| Crystal | Space group | lab value | Method | Result |
|---|---|---|---|---|
| InHf3N2 | P63/mmc | - | r2SCAN+rVV10 | density 12.65 g cm⁻³; energy above the convex hull of competing phases 26 meV atom⁻¹; E_coh per atom 6.82 eV atom⁻¹; DOS(E_F) 0.39 per eV per atom |
| orthorhombic MoGe2 | - | MoGe2 (β, MoSi2 type, I4/mmm): density 8.91 g/cm³ (X-ray) | r2SCAN meta-GGA | density 8.50 g cm⁻³; energy above the convex hull of competing phases -75 meV atom⁻¹; E_coh per atom 4.61 eV atom⁻¹; DOS(E_F) 0.10 per eV per atom |
| Br4 Mg1 Rb2 | I4/mmm | - | r2SCAN+rVV10 | density 3.66 g cm⁻³; energy above the convex hull of competing phases 8 meV atom⁻¹; E_coh per atom 3.23 eV atom⁻¹ |
| Cl1 Cr1 Se1 | Pmmn | - | r2SCAN+rVV10 | density 4.31 g cm⁻³; energy above the convex hull of competing phases 21 meV atom⁻¹; E_coh per atom 3.75 eV atom⁻¹ |
| natisite-type Li2VSiO5 | - | - | r2SCAN+U | density 3.21 g cm⁻³; energy above the convex hull of competing phases -5 meV atom⁻¹ |
| Mg2 Te3 Zn1 | Cc | - | r2SCAN+rVV10 | density 4.35 g cm⁻³; energy above the convex hull of competing phases 14 meV atom⁻¹; E_coh per atom 2.97 eV atom⁻¹ |
| B5 Ba3 O14 P1 Zn1 | Pmn21 | - | r2SCAN meta-GGA | density 4.32 g cm⁻³; energy above the convex hull of competing phases -12 meV atom⁻¹; E_coh per atom 6.23 eV atom⁻¹ |
| Au2 Ba3 | R-3 | - | r2SCAN meta-GGA | density 7.00 g cm⁻³; energy above the convex hull of competing phases -2 meV atom⁻¹; E_coh per atom 3.24 eV atom⁻¹; DOS(E_F) 0.84 per eV per atom |
| Ge2 Ni1 O6 Zn1 | C2/c | - | r2SCAN+U | density 5.54 g cm⁻³; energy above the convex hull of competing phases 46 meV atom⁻¹ |
| Sb5Se5S2 | C2/m | - | r2SCAN+D4 | density 5.42 g cm⁻³; energy above the convex hull of competing phases 89 meV atom⁻¹; DOS(E_F) 0.19 per eV per atom |
| Fe4Ni3 | P-1 | - | r2SCAN meta-GGA | density 8.41 g cm⁻³; energy above the convex hull of competing phases 30 meV atom⁻¹; E_coh per atom 4.71 eV atom⁻¹; DOS(E_F) 0.69 per eV per atom |
| Al3 Co4 Ta1 | I4/mmm | - | r2SCAN meta-GGA | density 8.47 g cm⁻³; energy above the convex hull of competing phases 26 meV atom⁻¹; E_coh per atom 5.20 eV atom⁻¹; DOS(E_F) 0.25 per eV per atom |
| Na5 O4 Y1 | Immm | - | r2SCAN+rVV10 | density 3.16 g cm⁻³; energy above the convex hull of competing phases 59 meV atom⁻¹; E_coh per atom 4.15 eV atom⁻¹ |
| triclinic La2W2O9 | - | - | r2SCAN+rVV10 | density 7.59 g cm⁻³; E_coh per atom 6.99 eV atom⁻¹ |
| Cs3 S1 Te2 | P-62m | - | r2SCAN+rVV10 | density 3.99 g cm⁻³; energy above the convex hull of competing phases 41 meV atom⁻¹; E_coh per atom 2.82 eV atom⁻¹ |
| Ca1 H1 Na1 O4 Si1 | P21 | - | r2SCAN meta-GGA | density 2.80 g cm⁻³; energy above the convex hull of competing phases -8 meV atom⁻¹; E_coh per atom 5.32 eV atom⁻¹ |
| Li2 Mn3 O10 Si3 | C2/c | - | r2SCAN+U | density 3.48 g cm⁻³; energy above the convex hull of competing phases 19 meV atom⁻¹ |
| In1 Sc1 Te3 | C2/m | - | r2SCAN+rVV10 | density 5.45 g cm⁻³; energy above the convex hull of competing phases 63 meV atom⁻¹; E_coh per atom 3.74 eV atom⁻¹ |
| As2 Ni1 O4 | P42/mbc | - | r2SCAN+U | density 4.70 g cm⁻³; energy above the convex hull of competing phases -39 meV atom⁻¹ |
| Hf2 N4 Zr3 | C2/m | - | r2SCAN meta-GGA | density 9.59 g cm⁻³; energy above the convex hull of competing phases 30 meV atom⁻¹; E_coh per atom 7.20 eV atom⁻¹; DOS(E_F) 0.44 per eV per atom |
| Ba2 Ge1 O5 Pb1 | P21 | - | r2SCAN meta-GGA | density 6.58 g cm⁻³; energy above the convex hull of competing phases 73 meV atom⁻¹; E_coh per atom 5.06 eV atom⁻¹ |
| As4 Be1 Sn2 Zn1 | I-4 | - | r2SCAN+rVV10 | density 5.42 g cm⁻³; energy above the convex hull of competing phases 5 meV atom⁻¹; E_coh per atom 3.34 eV atom⁻¹ |
| C1 La2 | R-3m | - | r2SCAN+rVV10 | density 5.80 g cm⁻³; E_coh per atom 5.61 eV atom⁻¹; DOS(E_F) 0.598 per eV per atom |
| Li4 S4 Ti1 | I-42m | - | r2SCAN+rVV10 | density 1.87 g cm⁻³; energy above the convex hull of competing phases 58 meV atom⁻¹; E_coh per atom 4.12 eV atom⁻¹ |